Calculated properties

| formula | case | functional | remark | result |
|---|---|---|---|---|
| Si0.5Ge0.5(100) with Si-OH and Ge-H on every dimer, zigzagging between the two sides of the row | reaction O-H* + MoO2Cl2 → O-MoOCl2(OH)*, in-plane cell area 1.22 nm², pressure of the gas 10 Pa | transition-state theory on optB88-vdW//r2SCAN+rVV10 | r2SCAN+rVV10 missed its lab check on sticking probabilities; a lower, reacted state exists; one random arrangement of the alloy; with estimated vibrations | log10 of the rate constant from the adsorbed state in s⁻¹ at 250 °C 5.7 |
| β-Si3N4(0001) with 6.0 Si-H and 6.0 NH per nm² | reaction Si-H* + RuCp2 → Si-Ru(C5H5)* + CpH (RuCp2 = bis(cyclopentadienyl)ruthenium), 1.50 nm² cell | optB88-vdW//r2SCAN+rVV10 | not checked against measurements | reaction energy before product desorption, relative to the separated reactants 1.24 eV; reaction energy to the fully separated products, referenced to the separated reactants 1.76 eV; desorption energy of the gaseous by-product 0.53 eV |
| clean Ru(0001) surface | tricarbonyl(trimethylenemethane)ruthenium adsorbed on a full inhibitor layer of octylphosphonic acid (bound by OctPO3H2 → PC8H18O3* + ½ H2; 5.7 per nm²), less one molecule per cell,, slab cell with a surface area of 1.57 nm² | r2SCAN+rVV10 | the reference layer relaxed to a lower form | minimum molecule–inhibitor H–H distance 2.08 angstrom; elevation of the precursor's Ru above the highest non-hydrogen atom of the undisturbed layer 0.1 angstrom; net Bader charge of the adsorbed molecule -0.01 e |
| OH-terminated hexagonal La2O3(0001) at a coverage of 10.0 OH nm⁻² | HfCl4 adsorbed on a full inhibitor layer of aniline (bound by aniline + OH* → C6H6N* + H2O; 3.3 per nm²), slab cell with a surface area of 1.20 nm² | HSE06-D3(BJ)//r2SCAN+rVV10 | not checked against measurements; the slab has a lower form; the surface has many forms, and lower ones may exist | energy change on adsorption of the intact molecule (negative if bound) -0.85 eV |
| clean Mo(110) surface | (1,3-cyclohexadiene)(p-cymene)ruthenium adsorbed, slab cell with a surface area of 1.12 nm² | transition-state theory on r2SCAN+rVV10 | crowded by its periodic images; the adsorbed molecule has a nearly broken bond | activation energy of non-dissociative desorption at 250 °C (Arrhenius) 5.55 eV; log10 of the desorption prefactor of the molecularly adsorbed species in s⁻¹ at 250 °C 20.3; lg(k_des/s⁻¹), molecular desorption, T = 150 °C -45.9; lg(k_des/s⁻¹), molecular desorption, T = 250 °C -33.2; lg(k_des/s⁻¹), molecular desorption, T = 350 °C -24.6; lg(k_des/s⁻¹), molecular desorption, T = 450 °C -18.5 |
| dimerized Si(100)-(2×1) slab bearing one NH2 per dimer along one side of the row and one H per dimer along the other | reaction N-H* + Hf(NEtMe)4 → N-Hf(NEtMe)3* + HNEtMe (Hf(NEtMe)4 = tetrakis(ethylmethylamido)hafnium), in-plane cell area 1.18 nm², pressure of the gas 10 Pa | transition-state theory on ωB97M-V//r2SCAN+rVV10 | not checked against measurements | log10[k_des(product) (s⁻¹)] at 250 °C 12.9 |
| bare W(110) | reaction Ru(EtCp)2 → C14H17Ru* + H* (by C-H scission; Ru(EtCp)2 = bis(ethylcyclopentadienyl)ruthenium) at a full inhibitor layer of butanethiol (bound by BuSH → C4H9S* + ½ H2; 6.1 per nm²), less one molecule per cell,, 1.48 nm² cell | rev-vdW-DF2//r2SCAN+rVV10 | not checked against measurements; an unconfirmed saddle; the reference layer relaxed to a lower form | apparent activation energy relative to the separated reactants 1.19 eV; activation barrier from the adsorbed state 1.72 eV; shift of the transition-state energy by the inhibitor, inhibited less uninhibited surface, each at its best site 4.64 eV |
| bare TiN(100) slab | reaction [C6H13S]* + Mo(CO)6 → [C6H13S]Mo(CO)5* + CO at a full inhibitor layer of hexanethiol (bound by HexSH → C6H13S* + ½ H2; 5.6 per nm²), less one molecule per cell,, in-plane cell area 1.78 nm², pressure of the gas 10 Pa | transition-state theory on rev-vdW-DF2//r2SCAN+rVV10 | not checked against measurements; a higher saddle may lie on the way; from a constrained structure, not a true saddle; with estimated vibrations | Arrhenius activation energy Ea with the adsorbed state as initial state, T = 250 °C 3.14 eV; log10 of the rate constant from the adsorbed state in s⁻¹ at 250 °C -19.7; log10 of the reactive sticking probability at 250 °C -33.0 |
| a-InGaZnO4 (6.9 OH/nm²) | tricarbonyl(trimethylenemethane)ruthenium adsorbed on a full inhibitor layer of aniline (bound by aniline + OH* → C6H6N* + H2O; 4.3 per nm²), less one molecule per cell,, in-plane cell area 1.16 nm², pressure of the gas 10 Pa | transition-state theory on r2SCAN+rVV10 | not checked against measurements; one patch of a glass that a learned potential made; the slab has a lower form; with estimated vibrations | log10 of the equilibrium fractional coverage of the molecular (non-dissociated) precursor state at 250 °C, ignoring its reactions -7.8 |
| a-HfO2 with 6.7 F/nm² | reaction F* + HfCp(NMe2)3 → NMe2* + Hf(C5H5)F(NMe2)2 (HfCp(NMe2)3 = (cyclopentadienyl)tris(dimethylamido)hafnium), slab cell with a surface area of 1.19 nm² | optB88-vdW//r2SCAN+rVV10 | not checked against measurements; one patch of a glass that a learned potential made; the slab has a lower form | reaction energy before product desorption, relative to the separated reactants -1.75 eV; reaction energy to the fully separated products, referenced to the separated reactants -0.22 eV; desorption energy of the gaseous by-product 1.53 eV |
| amorphous SiO2 with 4.1 OH per nm² | reaction O-[C3H9Si]* + ZrCp(NMe2)3 → O-Zr(C5H5)(NMe2)2* + [C3H9Si]NMe2 (ZrCp(NMe2)3 = (cyclopentadienyl)tris(dimethylamido)zirconium) at a full inhibitor layer of (dimethylamino)trimethylsilane (bound by SiMe3(NMe2) + H* → SiC3H9* + C2H7N; 2.8 per nm²), less one molecule per cell,, 1.45 nm² cell, gas at 10 Pa | transition-state theory on rev-vdW-DF2//r2SCAN+rVV10 | not checked against measurements; a higher saddle may lie on the way; from a constrained structure, not a true saddle; one patch of a glass that a learned potential made; the slab has a lower form; with estimated vibrations | log10 of the rate constant from the adsorbed state in s⁻¹ at 250 °C -16.1 |
| clean Cu(111) surface | reaction [C4H9S]* + Ru(acac)2(CO)2 → acac* + [C4H9S]Ru(acac)(CO)2 (Ru(acac)2(CO)2 = bis(acetylacetonato)dicarbonylruthenium) at a full inhibitor layer of butanethiol (bound by BuSH → C4H9S* + ½ H2; 6.1 per nm²), less one molecule per cell,, in-plane cell area 1.48 nm², pressure of the gas 10 Pa | transition-state theory on optB88-vdW//r2SCAN+rVV10 | not checked against measurements; a lower path may exist; a surface atom is drawn up, over an unknown barrier; an inhibitor lifts off the surface, over an unknown barrier; from a constrained structure, not a true saddle; the final products' energy is unknown; with estimated vibrations | log₁₀ of the net reaction rate per surface site (s⁻¹) at 150 °C, side reactions ignored -37.9; log₁₀ of the net reaction rate per surface site (s⁻¹) at 250 °C, side reactions ignored -31.1; log₁₀ of the net reaction rate per surface site (s⁻¹) at 350 °C, side reactions ignored -26.4 |